B2 NiAl (Pm-3m) by WC+SOC (remark: doubtful) → mean Fermi velocity ⟨vF⟩ 7.133 10⁵ m/s
NaTiNBr (R3m), +3% biaxial strain in the (0001) plane, other dimensions held by optB86b-vdW → mean Fermi velocity ⟨vF⟩ 1.517 10⁵ m/s, maximum local spin moment 0.821 Bohr magnetons, E(ε) − E(0) 19.07 meV per atom, mean in-plane stress (negative in compression) 6.088 GPa